First-principles data

ReSSe (No. 160), at the lattice parameters of WSSe / DFT-r2SCAN / density of electronic states g(E) within roughly 0.2 eV on either side of the Fermi level: 0.878 states/eV per atom / Fermi-surface average of vF: 2.686 10⁵ m/s
AlAs6Ga7P2 (No. 146), (0001) plane strained biaxially by +2.4% / GFN1-xTB (tight binding) / strain energy Es: 9.042 meV/atom / mean biaxial stress (tension positive): 2.695 GPa
O8Ti3V (No. 12) / DFT-PBEsol / distance from titanium to the closest atom in its first coordination shell: 1.930 Å / longest Ti bond length in the first coordination shell: 1.983 Å
Cd2Mg2SeTe3 (No. 8), +0.8% [001] uniaxial strain / DFT-r2SCAN / unit-cell edge length a: 16.71 Å / lattice constant b: 4.506 Å / unit-cell parameter c: 7.876 Å / density ρ: 4.663 g cm⁻³ / ⟨dNN⟩: 2.719 Å / distance from selenium to the closest atom in its first coordination shell: 2.638 Å